Simulation summary

crystal; case; method; remark; energy to detach one atom as an isolated adatom [eV]
5-atom Nb cluster on TiN(111) terminated by a complete O layer at the positions of the next N layer; lowest-energy isomer identified, without surface reaction; GGA-PBEsol; "the same calculation in r2SCAN+rVV10 missed its lab check; a larger cell may hold a lower, longer shape; rests on an intact structure that is metastable against reacting with the surface; an idealized termination"; -0.63